Calculated properties

At the r²SCAN+rVV10 level, WPt4SSe9 (P3m1) shows an E$_{form}$ of -0.41 eV/atom. According to LDA, AgH$_4$WNTe$_4$ (#82) has a cell volume per atom of 19.7 Å^3/atom. At the r²SCAN level, LiFeHfZrO6 (R3) shows a net spin moment of 0.50 μB/atom. At the PET-OMat-S (machine-learned potential) level, Ag5Al3 (P3m1) shows an E$_{form}$ of -0.03 eV/atom. At the PBEsol level, Au$_2$ZnSiS$_3$Se (#8) (remark: doubtful: it relaxed to a cell whose proportions differ from the given one's by over 8%) shows an imaginary part of the refractive index at 193 nm of 1.821. At the PBEsol level, Sr2Pd2Ag (C2/c) shows a computed E$_{gap}$ of 0.00 eV. At the WC level, beta-CoGa (10 GPa) shows a computed E$_{gap}$ of 0.00 eV. According to mBEEF, SbBSe (#166) (remark: doubtful: it includes the strain energy of another functional's geometry) has an E$_{form}$ of 0.55 eV/atom. According to vdW-DF-cx, In5N2As3 (Imm2) has a DOS near E$_F$ (about ±0.2 eV) of 0.050 states/eV per atom. At the PBEsol level, Pt$_3$Fe$_4$ (#146) shows a second-order elastic constant C$_{13}$ of 132.0 GPa, a second-order elastic constant C$_{33}$ of 357.7 GPa, a second-order elastic constant C$_{44}$ of 64.20 GPa, a maximum local spin moment of 2.805 μB, a Poisson's ratio (Voigt–Reuss–Hill average) of 0.347 and a polycrystalline longitudinal sound velocity of 4.693 km/s. At the PBEsol level, InBr$_2$I (#194) (remark: doubtful: it relaxed to a cell whose proportions differ from the given one's by over 8%) shows an E$_{form}$ of -0.48 eV/atom. According to HSE06, Nb$_2$ZrS$_4$Te$_2$ (#164) (remark: doubtful: it includes the strain energy of another functional's geometry) has an E$_{form}$ of -1.08 eV/atom.